Cd5S3Se2 (space group Immm), neutral S vacancy (site 2 of 2), 30-atom cell, from the pure elements by r2SCAN meta-GGA -> formation energy 2.74 eV